crystal; space group; method; remark; top zone-centre optical mode [cm^-1]
Na4ZnAs2; R-3m, no. 166; r²SCAN; without LO-TO splitting; 337